Computed values

PdPtTa2 (Cmmm), +1% (001) biaxial strain by BEEF-vdW → mean density of states in a window of roughly ±0.2 eV centred on E_F 0.699 states/eV per atom, mean Fermi velocity ⟨v_F⟩ 5.092 10⁵ m/s, average in-plane normal stress (+ tensile, − compressive) 4.419 GPa
PdPtTiZn (I-4m2) by DFT (LDA) → mean density of states in a window of roughly ±0.2 eV centred on E_F 0.702 states/eV per atom, mean Fermi velocity ⟨v_F⟩ 1.660 10⁵ m/s